Relaxed structures from a DFT study of As on Al's site at the As core of the 90° Shockley partial in AlAs (F-43m)

They can include metastable forms and reference structures, such as a clean host or a free molecule. Learned potentials proposed many of the starting structures, and made any amorphous part.

Carriers that the clean core traps (288 Al and 288 As atoms, charge +2), relaxed in r2SCAN:
576
Lattice="19.6482 -19.728 0.0167 22.0094 19.728 -0.0284 0 0 16.0645" pbc="T T T"
As 20.437 -16.856 0.012
Al 22.732 -16.021 0.018
As 15.681 -13.563 0.011
As 22.632 -13.562 0.01
Al 18.008 -12.739 0.011
As 10.988 -10.275 0.022
As 17.978 -10.274 0.005
Al 20.301 -9.454 0.004
As 20.341 -6.99 0.001
As 27.228 -6.996 0
Al 29.537 -6.211 0.021
Al 8.618 -6.131 0.016
As 8.535 -3.663 0.018
As 29.605 -3.745 0.016
Al 3.82 -2.866 0.013
Al 1.111 0.417 0.017
As 35.476 2.829 0.009
As 21.19 2.875 -0.009
Al 23.524 3.717 -0.01
Al 37.803 3.703 -0.013
Al 16.678 3.753 -0.005
As 30.649 6.113 0.038
As 16.741 6.192 0.003
As 23.633 6.174 -0.003
Al 19.046 7 -0.002
Al 25.965 6.99 0.003
Al 32.988 6.963 0.004
As 12.156 9.435 -0.011
As 19.064 9.45 0.005
As 26.002 9.454 0
Al 14.459 10.226 0.027
Al 21.367 10.282 -0.005
Al 28.33 10.278 0.012
As 21.326 12.741 -0.008
As 28.307 12.748 -0.005
Al 16.724 13.486 -0.004
Al 23.634 13.566 -0.011
As 23.519 16.026 -0.023
Al 18.89 16.829 -0.023
As 3.454 -0.419 0.08
Al 7.99 0.431 0.063
Al 30.633 3.631 0.098
As 14.432 12.669 0.073
Al 31.923 -3.018 0.23
Al 14.072 0.636 0.16
As 32.479 -0.611 0.745
Al 11.517 0.646 1.532
As 34.782 -0.618 1.75
As 12.254 -3.605 1.869
As 28.846 -0.472 1.939
Al 24.369 0.43 1.93
As 10.961 2.983 1.937
As 16.982 -16.846 2.015
Al 19.295 -16.017 2.021
As 19.175 -13.56 2.017
As 26.063 -13.521 1.994
Al 14.479 -12.771 2.02
Al 21.485 -12.737 2.016
As 14.476 -10.287 2.014
As 21.451 -10.278 2.01
As 28.335 -10.266 1.997
Al 16.813 -9.459 2.015
Al 30.649 -9.514 2.008
Al 9.826 -9.415 2.034
Al 23.756 -9.447 2.011
As 30.643 -7.083 2.014
As 16.858 -6.986 2.016
As 23.788 -6.99 2.006
As 9.839 -6.919 2.023
Al 19.196 -6.17 2.01
Al 26.096 -6.182 2.004
Al 12.189 -6.096 1.956
As 5.041 -3.671 2.028
As 19.331 -3.704 2.011
As 26.194 -3.72 1.997
Al 35.153 -3.049 2.017
Al 14.681 -2.856 1.976
Al 21.672 -2.864 1.999
Al 28.501 -2.931 2.014
As 15.19 -0.428 2.044
As 22.015 -0.412 1.979
Al 17.508 0.422 2
Al 39.332 0.431 1.973
As 4.23 2.869 2.003
As 17.753 2.873 2.001
As 24.688 2.878 1.989
Al 34.199 3.581 2.02
Al 20.068 3.71 2
Al 27.058 3.682 2
Al 6.483 3.764 1.973
Al 13.235 3.826 1.999
As 27.138 6.15 2.007
As 34.149 6.078 2.003
As 13.293 6.249 2.006
As 20.174 6.165 2.005
Al 8.703 7.027 1.959
Al 15.607 6.999 2.014
Al 22.487 7.002 2.005
Al 29.484 6.957 2.049
As 15.614 9.437 2.03
As 29.513 9.443 2.021
As 22.522 9.463 2.005
Al 17.912 10.258 2.013
Al 24.841 10.29 2.006
As 17.871 12.709 2.015
As 24.815 12.755 2
Al 20.162 13.549 2.001
Al 27.136 13.59 2.005
As 20.045 16.007 1.987
Al 22.332 16.849 1.984
As 22.007 19.304 1.993
Al 32.935 -6.304 2.123
Al 7.363 -2.798 2.058
Al 4.66 0.427 2.058
As 7.058 -0.343 2.182
As 31.764 2.781 2.153
As 32.892 -3.869 2.266
Al 31.078 0.412 2.475
As 11.818 -0.421 3.737
Al 11.18 -2.81 3.933
As 38.123 -0.425 3.92
Al 27.698 0.417 3.895
Al 35.743 0.416 3.887
As 20.45 -16.854 4.027
Al 22.747 -16.024 4.033
As 15.679 -13.571 4.023
As 22.631 -13.569 4.024
Al 18.005 -12.745 4.023
Al 24.923 -12.737 4.018
As 10.991 -10.283 4.035
As 17.98 -10.282 4.019
As 24.884 -10.288 4.016
Al 20.302 -9.46 4.018
Al 27.184 -9.487 4.009
Al 13.317 -9.42 4.015
As 20.344 -6.997 4.014
As 27.184 -7.05 4.013
As 13.34 -6.926 3.994
Al 29.499 -6.336 4.022
Al 22.659 -6.164 4.012
Al 15.698 -6.139 4.019
Al 8.682 -6.03 4.035
As 29.49 -3.917 4.006
As 36.288 -3.772 4.047
As 15.8 -3.662 4.023
As 22.785 -3.704 4.006
As 8.71 -3.507 4.039
Al 3.803 -2.873 4.027
Al 18.187 -2.867 4.013
Al 25.104 -2.877 4.002
As 3.481 -0.418 4.033
As 18.543 -0.417 4.045
As 25.394 -0.421 3.972
Al 1.146 0.422 4.006
Al 14.088 0.429 4.042
Al 20.902 0.424 4.008
As 28.209 2.84 4.03
As 14.328 2.883 3.975
As 21.196 2.875 4.006
As 35.454 2.857 4.008
As 7.558 3.012 4.006
Al 16.632 3.706 4.006
Al 23.532 3.712 3.999
Al 37.798 3.696 3.988
Al 9.837 3.819 3.978
As 16.723 6.157 4.018
As 23.644 6.175 4.008
As 9.852 6.252 3.962
Al 12.15 7.036 4.008
Al 19.03 6.981 4.013
Al 25.976 7 4.012
Al 32.99 6.952 4.018
As 19.057 9.434 4.016
As 12.149 9.465 4.016
As 26.021 9.472 4.011
Al 14.466 10.215 4.046
Al 21.36 10.273 4.013
Al 28.352 10.313 4.021
As 21.321 12.732 4.008
As 28.36 12.802 4.008
Al 16.725 13.5 4.031
Al 23.628 13.56 4.005
As 23.508 16.019 3.994
Al 18.886 16.85 3.985
Al 30.621 3.625 4.15
As 30.646 6.107 4.081
As 14.45 12.647 4.09
Al 31.702 -3.043 4.268
Al 8.043 0.617 4.283
As 31.185 -0.624 4.803
Al 10.366 0.642 5.383
As 28.872 -0.618 5.776
As 34.81 -0.482 5.926
Al 39.31 0.419 5.938
As 10.975 2.961 5.942
As 16.962 -16.855 6.026
Al 19.282 -16.027 6.033
As 19.166 -13.568 6.033
As 26.062 -13.519 6.042
Al 14.514 -12.732 6.032
Al 21.478 -12.746 6.032
As 14.493 -10.26 6.019
As 21.443 -10.286 6.028
As 28.337 -10.265 6.019
Al 23.748 -9.458 6.022
Al 30.646 -9.493 6.043
Al 9.828 -9.418 6.042
Al 16.826 -9.448 6.025
As 16.868 -6.981 6.016
As 23.773 -7.004 6.022
As 9.841 -6.922 6.038
Al 19.204 -6.168 6.02
Al 26.082 -6.212 6.023
Al 12.188 -6.091 6.021
As 26.156 -3.76 6.019
As 5.016 -3.703 6.027
As 19.337 -3.706 6.013
As 12.249 -3.595 6.021
Al 28.465 -3.038 6.003
Al 21.677 -2.867 6.015
Al 35.129 -2.946 6.036
Al 7.327 -2.823 6.034
As 22.015 -0.417 6.013
Al 24.342 0.441 5.996
As 4.223 2.874 6.034
As 17.737 2.867 6.017
As 24.671 2.888 6.014
Al 20.062 3.701 6.014
Al 27.028 3.704 6.015
Al 6.484 3.765 6.038
Al 13.248 3.766 5.966
As 13.29 6.203 6.001
As 20.169 6.159 6.02
As 27.128 6.167 6.026
As 34.197 6.157 6.025
Al 8.707 7.023 5.985
Al 15.597 6.986 6.026
Al 22.486 6.993 6.016
As 22.519 9.453 6.019
As 29.508 9.459 6.036
Al 17.913 10.243 6.026
Al 24.838 10.277 6.019
As 17.881 12.691 6.027
As 24.805 12.74 6.012
Al 20.164 13.554 6.014
Al 27.124 13.567 6.011
As 20.045 16.017 5.997
Al 22.334 16.856 6
As 22.019 19.315 5.977
As 30.641 -7.058 6.051
Al 32.944 -6.296 6.109
Al 14.659 -2.836 6.055
As 6.801 -0.414 6.14
As 15.007 -0.379 6.147
Al 4.508 0.418 6.085
Al 17.401 0.423 6.056
Al 34.277 3.693 6.051
Al 29.472 6.979 6.065
As 15.611 9.427 6.051
As 32.91 -3.857 6.196
As 31.943 2.832 6.173
Al 32.596 0.454 6.488
As 10.352 -0.393 7.702
Al 10.862 -2.819 7.948
As 25.548 -0.416 7.946
Al 27.936 0.422 7.911
Al 35.968 0.396 7.887
Al 9.87 3.797 7.947
As 20.437 -16.856 8.044
Al 22.732 -16.021 8.05
As 15.681 -13.563 8.043
As 22.632 -13.562 8.042
Al 18.008 -12.739 8.043
Al 24.916 -12.696 8.035
As 17.978 -10.274 8.038
As 24.896 -10.248 8.033
Al 20.301 -9.454 8.036
Al 13.324 -9.444 8.032
Al 27.204 -9.448 8.026
As 13.367 -6.966 8.009
As 20.341 -6.99 8.033
As 27.228 -6.996 8.033
Al 15.717 -6.166 8.029
Al 22.66 -6.162 8.031
Al 8.618 -6.131 8.048
As 36.282 -3.796 8.024
As 15.849 -3.701 8.024
As 22.79 -3.696 8.026
As 29.605 -3.745 8.048
Al 3.82 -2.866 8.046
Al 18.213 -2.881 8.026
Al 25.114 -2.863 8.02
As 18.569 -0.434 8.019
As 38.274 -0.435 7.977
Al 1.111 0.417 8.049
Al 20.895 0.425 8.01
As 35.476 2.829 8.042
As 7.633 2.889 8.021
As 21.19 2.875 8.023
As 28.238 2.86 8.002
As 14.354 3.032 8.017
Al 23.524 3.717 8.022
Al 37.803 3.703 8.019
Al 16.679 3.753 8.027
As 9.854 6.229 7.987
As 16.741 6.192 8.035
As 23.633 6.174 8.029
Al 12.157 7.003 8.011
Al 19.046 7 8.03
Al 25.966 6.99 8.036
Al 32.988 6.963 8.036
As 12.156 9.435 8.022
As 19.064 9.451 8.037
As 26.002 9.454 8.032
Al 21.368 10.282 8.028
Al 28.33 10.278 8.044
As 21.326 12.741 8.024
As 28.306 12.747 8.027
Al 16.724 13.486 8.029
Al 23.634 13.566 8.021
As 23.519 16.026 8.01
Al 18.89 16.829 8.01
As 10.988 -10.275 8.055
Al 29.537 -6.211 8.053
As 8.535 -3.663 8.05
As 3.455 -0.419 8.112
Al 7.989 0.431 8.095
Al 30.633 3.631 8.13
As 30.649 6.113 8.07
Al 14.459 10.226 8.059
As 14.432 12.669 8.106
Al 14.074 0.637 8.194
Al 31.923 -3.018 8.262
As 32.479 -0.611 8.777
Al 11.52 0.646 9.563
As 34.782 -0.618 9.782
As 12.254 -3.605 9.901
As 16.982 -16.846 10.047
As 19.175 -13.56 10.049
As 26.063 -13.52 10.027
Al 21.484 -12.737 10.049
As 14.477 -10.287 10.046
As 21.451 -10.278 10.043
As 28.335 -10.266 10.029
Al 16.813 -9.459 10.048
Al 30.649 -9.514 10.041
Al 23.756 -9.447 10.043
As 30.643 -7.083 10.046
As 16.858 -6.986 10.048
As 23.788 -6.99 10.038
Al 19.196 -6.17 10.042
Al 26.096 -6.182 10.037
Al 12.189 -6.096 9.989
As 19.331 -3.704 10.043
As 26.194 -3.72 10.029
Al 35.153 -3.049 10.05
Al 14.681 -2.856 10.008
Al 21.673 -2.864 10.031
Al 28.501 -2.931 10.046
As 28.846 -0.472 9.971
As 22.015 -0.412 10.011
Al 17.51 0.423 10.033
Al 24.369 0.43 9.962
Al 39.332 0.431 10.005
As 4.23 2.869 10.036
As 17.753 2.873 10.034
As 24.688 2.879 10.021
As 10.961 2.983 9.969
Al 20.069 3.71 10.032
Al 27.058 3.682 10.032
Al 6.483 3.765 10.005
Al 13.235 3.826 10.031
As 27.138 6.15 10.04
As 34.149 6.078 10.035
As 13.293 6.249 10.038
As 20.174 6.165 10.038
Al 8.703 7.027 9.991
Al 15.607 6.999 10.046
Al 22.487 7.002 10.037
As 22.522 9.463 10.038
Al 17.912 10.258 10.046
Al 24.841 10.29 10.039
As 17.871 12.709 10.047
As 24.815 12.755 10.032
Al 20.162 13.549 10.033
Al 27.136 13.59 10.037
As 20.045 16.007 10.019
Al 22.332 16.849 10.017
As 22.007 19.304 10.025
Al 19.295 -16.017 10.053
Al 14.479 -12.771 10.052
Al 9.826 -9.415 10.066
As 9.839 -6.919 10.055
As 5.041 -3.671 10.06
Al 7.363 -2.798 10.091
As 15.192 -0.428 10.076
Al 4.66 0.427 10.09
Al 34.199 3.581 10.053
Al 29.484 6.957 10.082
As 15.614 9.437 10.063
As 29.513 9.443 10.053
Al 32.935 -6.304 10.155
As 7.058 -0.343 10.215
As 31.764 2.781 10.186
As 32.892 -3.869 10.299
Al 31.078 0.412 10.508
As 11.819 -0.421 11.769
Al 27.698 0.417 11.927
Al 35.743 0.416 11.919
As 24.884 -10.288 12.048
Al 27.184 -9.487 12.041
Al 13.317 -9.42 12.047
As 20.344 -6.997 12.046
As 27.184 -7.05 12.045
As 13.341 -6.926 12.026
Al 22.659 -6.164 12.044
As 29.49 -3.917 12.038
As 22.785 -3.704 12.038
Al 18.187 -2.867 12.046
Al 25.104 -2.877 12.034
Al 11.18 -2.81 11.965
As 25.394 -0.421 12.005
As 38.123 -0.425 11.953
Al 1.146 0.422 12.039
Al 20.903 0.424 12.04
As 14.329 2.883 12.007
As 21.196 2.875 12.038
As 35.454 2.857 12.041
As 7.557 3.012 12.039
Al 16.632 3.706 12.038
Al 23.533 3.712 12.031
Al 37.798 3.696 12.02
Al 9.837 3.819 12.009
As 23.644 6.175 12.04
As 9.852 6.252 11.995
Al 12.149 7.036 12.041
Al 19.03 6.981 12.045
Al 25.976 7 12.044
As 19.057 9.434 12.049
As 12.149 9.465 12.048
As 26.021 9.472 12.043
Al 21.36 10.273 12.046
As 21.321 12.732 12.041
As 28.36 12.802 12.04
Al 23.628 13.56 12.037
As 23.508 16.019 12.026
Al 18.886 16.85 12.018
As 20.45 -16.854 12.06
Al 22.747 -16.024 12.065
As 15.679 -13.571 12.055
As 22.631 -13.569 12.057
Al 18.005 -12.745 12.055
Al 24.923 -12.737 12.051
As 10.991 -10.283 12.067
As 17.98 -10.282 12.052
Al 20.302 -9.46 12.05
Al 29.499 -6.336 12.054
Al 15.698 -6.139 12.051
Al 8.682 -6.03 12.067
As 36.288 -3.772 12.08
As 15.801 -3.663 12.055
As 8.71 -3.507 12.072
Al 3.803 -2.873 12.059
As 3.481 -0.417 12.065
As 18.543 -0.417 12.077
Al 14.089 0.429 12.074
As 28.209 2.84 12.062
As 30.646 6.107 12.114
As 16.723 6.157 12.05
Al 32.99 6.952 12.051
Al 14.466 10.215 12.078
Al 28.353 10.313 12.053
As 14.45 12.647 12.122
Al 16.725 13.5 12.063
Al 30.621 3.625 12.182
Al 31.702 -3.043 12.301
Al 8.042 0.617 12.316
As 31.185 -0.624 12.835
Al 10.366 0.641 13.413
As 28.872 -0.618 13.809
As 16.868 -6.981 14.049
As 19.337 -3.706 14.045
Al 28.465 -3.038 14.035
Al 21.677 -2.867 14.047
As 34.81 -0.482 13.959
As 22.015 -0.417 14.046
Al 24.342 0.441 14.028
Al 39.31 0.419 13.97
As 17.737 2.867 14.05
As 24.671 2.888 14.047
As 10.974 2.96 13.973
Al 20.061 3.701 14.046
Al 27.028 3.704 14.048
Al 13.247 3.766 13.998
As 13.29 6.203 14.033
Al 8.707 7.023 14.017
Al 22.486 6.993 14.049
As 24.805 12.74 14.044
Al 20.164 13.554 14.047
Al 27.124 13.567 14.043
As 20.045 16.017 14.029
Al 22.335 16.856 14.032
As 22.019 19.315 14.009
As 16.962 -16.855 14.058
Al 19.282 -16.027 14.065
As 19.166 -13.568 14.066
As 26.062 -13.519 14.074
Al 14.514 -12.732 14.064
Al 21.478 -12.746 14.065
As 14.493 -10.26 14.052
As 21.443 -10.287 14.061
As 28.337 -10.265 14.051
Al 23.748 -9.458 14.054
Al 30.646 -9.493 14.076
Al 9.828 -9.418 14.075
Al 16.826 -9.448 14.057
As 30.641 -7.058 14.084
As 23.773 -7.004 14.055
As 9.841 -6.922 14.071
Al 32.944 -6.296 14.141
Al 19.204 -6.168 14.052
Al 26.082 -6.212 14.055
Al 12.188 -6.091 14.053
As 26.156 -3.76 14.051
As 5.016 -3.702 14.059
As 12.249 -3.595 14.053
Al 35.129 -2.946 14.069
Al 7.327 -2.823 14.066
Al 14.659 -2.837 14.087
Al 4.508 0.418 14.118
Al 17.401 0.423 14.089
As 4.223 2.874 14.066
Al 34.277 3.693 14.083
Al 6.483 3.765 14.071
As 20.169 6.159 14.052
As 27.128 6.167 14.059
As 34.197 6.157 14.058
Al 15.597 6.986 14.058
Al 29.472 6.979 14.097
As 15.611 9.427 14.083
As 22.519 9.453 14.051
As 29.508 9.459 14.068
Al 17.913 10.243 14.058
Al 24.838 10.277 14.051
As 17.881 12.691 14.059
As 32.91 -3.857 14.228
As 6.801 -0.414 14.172
As 15.008 -0.379 14.179
As 31.943 2.832 14.205
Al 32.596 0.454 14.52
As 10.353 -0.393 15.733
Al 27.936 0.422 15.943
Al 35.968 0.396 15.919
As 13.367 -6.967 16.041
Al 10.862 -2.819 15.98
As 25.548 -0.416 15.978
As 38.274 -0.435 16.01
Al 20.895 0.425 16.042
As 28.238 2.86 16.034
As 14.353 3.031 16.049
Al 9.87 3.797 15.979
As 9.854 6.229 16.019
Al 12.157 7.003 16.043
Al 24.916 -12.696 16.067
As 24.896 -10.248 16.065
Al 13.324 -9.444 16.064
Al 27.204 -9.448 16.058
Al 15.717 -6.166 16.061
Al 22.66 -6.162 16.063
As 36.282 -3.796 16.056
As 15.849 -3.702 16.056
As 22.79 -3.697 16.058
Al 18.213 -2.881 16.059
Al 25.114 -2.863 16.052
As 18.569 -0.434 16.051
As 7.633 2.888 16.054
